Simulation summary

According to optB88-vdW//rev-vdW-DF2, CH3NC(CH3)NCH2 adsorbed on the Al/Ru-terminated RuAl(110) surface (remark: the same calculation in rev-vdW-DF2 missed its lab check) has a surface binding energy of the adsorbate, Eb (negative if bound) of -3.04 eV and a formation energy referenced to gas-phase CH4, NH3 and H2 of 2.99 eV.
According to DFT-HSE06, a defect pair of a Si-for-Hf substitution and a Ca-for-Hf substitution in monoclinic HfO2 (space group P21/c) (charge -1, spin 1/2, about C1 symmetry, nucleus: Hf with 7 O at 1.99 to 2.27 Å, 2.24 Å from the atom with the most spin) (remark: this charge is never the stable one; the isotropic part lacks core polarization) has a ¹⁷⁷Hf isotropic hyperfine parameter a_iso of -20.7 MHz and a dipolar ¹⁷⁷Hf hyperfine coupling constant T (A∥ = a_iso + 2T) of -0.77 MHz.
At the PBEsol ΔSCF on r2SCAN+rVV10 geometries level, a C atom (in C8H17Cu2N2; bonded to 3 H and C; C-C 1.51 Å) of the adsorbed product of the step O-H* + [Cu(iPr-amd)]2 → O-Cu2(iPr-amd)* + HiPr-amd (iPr-amd = N,N'-diisopropylacetamidinato) on hydroxylated α-Al2O3(0001), with 15.3 bridging OH per nm² (coverage 0.73 per nm²) (remark: its lab check passed, but had no case like this; the product may have lower forms) shows a BE(C 1s) relative to E_vac of the surface prior to adsorption (single-line experimental calibration) of 289.82 eV.
According to DFT-HSE06, fluorine substituting for oxygen in amorphous indium gallium zinc oxide (In:Ga:Zn = 1:1:2) (at an O site originally bonded to Zn at 1.92 Å, Zn at 1.95 Å, In at 2.11 Å) (remark: a learned potential made the glass; not checked against measurements; one site in one model) has a Fermi level, counted upwards from the conduction band minimum, at which the ion takes two electrons and parts into a neutral O vacancy and a distant ion (charge +1) of 0.15 eV.
At the r2SCAN+rVV10 level, a free-standing wurtzite (P6_3mc) AlN(0001) slab with 7 cation layers (2×2 cell, with 3 × (OH⁻ added on the positive face and H⁺ added on the negative face), doped with 1 Ga for Al per 33 Å² cell, dopants in the outermost cation layer at the polarization's negative face) (remark: this method missed its lab check) shows a ΔE_seg(Ga) relative to the middle of the film, < 0 if favorable of -0.051 eV per Ga.
According to r2SCAN+rVV10, the reaction Si-F + H2S → Si-SH + HF of one molecule with one Si-F bond in fluorosilicate glass (SiOF) with 7 atomic percent fluorine (model composition Si36F8O68) (at one 1.58 Å bond picked as typical, with the attacked Si bonded to F at 1.58, O at 1.61, O at 1.61 and O at 1.61 Å, and the leaving F to 1 Si) (remark: this method missed its lab check on reaction energies; the glass is a bond-switching model) has a ΔG of reaction with the byproduct outgassed at 25 °C, 1 bar per gas of 1.08 eV, a ΔG of reaction with the byproduct outgassed at 400 °C, 1 bar per gas of 1.12 eV and a ΔG of reaction with the byproduct outgassed at 900 °C, 1 bar per gas of 1.13 eV.
At the HSE06 (partly with r2SCAN force constants) + T-matrix and Boltzmann transport level, a Cl-for-N substitution in cubic BN (neutral) (remark: the same calculation in r2SCAN missed its lab check; from a small supercell, whose images affect the defect strongly) shows a phononic thermal conductivity at 300 K with 1 × 10¹⁷ defects per cubic centimeter of 902 W/m-K, a lattice thermal conductivity at 300 K for a defect concentration of 1 × 10¹⁸ cm⁻³ of 877 W/m-K, a phonon thermal conductivity at 300 K and a defect density of 1 × 10¹⁹ cm⁻³ of 722 W/m-K, a phonon thermal conductivity at 300 K and a defect density of 1 × 10²⁰ cm⁻³ of 391 W/m-K and a kL (300 K, defect conc. 1e21 cm⁻³) of 163 W/m-K.
At the PBEsol ΔSCF on r2SCAN+rVV10 geometries level, a surface Al atom (bonded to 8 Al, and to O of the adsorbate; 0.1 Å above the adsorbate-free surface's top heavy atom; one of 2 alike) beside the adsorbed product of the step H2O → OH* + H* (H2O dissociates at a bond to H) on clean Al(111) (coverage 0.91 per nm²) (remark: its lab check passed, but had no case like this; the product may have lower forms) shows an Al 2p3/2 binding energy (referenced to the Fermi level, calibrated to one measured line) of 73.19 eV and an Al 2p3/2 chemical shift referenced to the substrate's own Al 2p3/2 line of 0.55 eV.
According to r2SCAN + Landauer transport, B at the (20-21)[1-210] symmetric tilt grain boundary in hcp Ru (interstitial, 4.18 solute atoms per nm²) (remark: this method missed its lab check on pure metals' clean boundaries; may not be converged) has an additional specific resistance due to the solute of 0.012 fΩ m², a Sharvin-corrected specific resistance of 0.479 fΩ m², an average electron reflection coefficient of 41.8 % and a Landauer conductance per unit area of 0.8736 ×10¹⁵ S/m².
At the RPBE//rev-vdW-DF2 level, the reaction Rh(acac)(cod)* → Rh(CH3C(O)CHC(CH2)O)(cod)* + H* on Rh(211) precovered with 1.1 acac per nm² (1.78 nm² cell, acac: acetylacetonate, cod: 1,5-cyclooctadiene) (remark: the clean surface was searched harder than the layer) shows a ΔΔE_TS (covered − clean, each vs. gas phase) of 0.43 eV.
At the HSE06 on r2SCAN geometries level, an O atom (bonded to 3 In and 1 Zn; 2.11 Å from the defect) at interstitial H (charge +1; as a hydroxyl; nearest metals Zn at 2.3 Å, Zn at 2.3 Å, In at 2.5 Å, In at 2.6 Å and In at 2.7 Å) in a-In-Zn-O (cation ratio In:Zn = 5:1) (remark: such values missed their lab check; a learned potential made the glass) shows an electric quadrupole coupling constant C_Q of the O-17 nucleus of 2.05 MHz.
At the harmonic transition-state theory on RPBE//rev-vdW-DF2 level, dissociation of adsorbed SiClI3 into SiI3* and Cl* on Si-terminated Mo5Si3(110) shows a log10 k_fwd (s⁻¹) at 200 °C of 5.7, a log10 k_fwd (s⁻¹) at 300 °C of 7.0, a log10 k_fwd (s⁻¹) at 400 °C of 7.9, a log10 of the reverse rate coefficient in s⁻¹ per surface site at 300 °C, for unit coverages of the reacting species of 5.8 and a log10 γ at 300 °C, γ = reaction probability per gas-surface collision of -5.7.